DFT results

Formula	Space group	Case	Functional	Remark	ΔEf [eV]
GeSb2SeTe3	-	Ge_Te^{0} (next to 3 Ge and 3 Sb) in a sheet, 28-atom supercell, referenced to the pure elements	PBE	-	1.3
SiGe	I-4m2, No. 119	V_Ge^{0} (next to 2 Ge and 2 Si), Ge-rich chemical potentials, 30 atoms per supercell, biaxial ε∥ = -0.8% in (001)	PBEsol	-	2.6
SnSiGe2	Pmm2, No. 25	H_i^{0}, 32-atom supercell, referenced to the pure elements	PBE	doubtful	1.0
GeSi7	Amm2, No. 38	V_Si^{0} (site 3 of 5), 32-atom cell, Si-rich growth conditions	LDA	doubtful: it includes the strain energy of another functional's geometry	3.3
Sc3AlInN5	Cm	neutral Sc vacancy (site 3 of 3), 30-atom cell, from the pure elements	r2SCAN	doubtful: it includes the strain energy of another functional's geometry	9.6
Ge2Si3	Imm2	neutral Si vacancy (site 3 of 6), 30-atom cell, Ge-rich	PBE	-	3.1
GaInAsSb	P3m1, No. 156	V_Ga^{0} (next to 4 As), 36-atom supercell, referenced to the pure elements	MACE-MPA-0 (machine-learned potential)	-	2.1
HfTaNb2C4	P4mm, No. 99	V_Nb^{0} (site 1 of 2), 32-atom supercell, referenced to the pure elements	PBEsol	-	5.2
Sc4InN5	R-3m, No. 166	F_i^{0}, 30-atom supercell, referenced to the pure elements	r2SCAN	-	0.9
Al6PAs2Sb3	Pm, No. 6	V_Al^{0} (site 5 of 6), 48-atom supercell, referenced to the pure elements	MACE-MPA-0 (machine-learned potential)	-	1.6
Ge2BiSbS5	R3m	neutral Sb-on-Bi antisite, 36-atom cell, from the pure elements	vdW-DF	doubtful: it includes the strain energy of another functional's geometry	0.1
Li5Sn2	R-3m, No. 166	V_Li^{0} (next to 5 Li and 3 Sn), 28-atom cell, Sn-rich growth conditions	r2SCAN+rVV10	doubtful: it includes the strain energy of another functional's geometry	0.4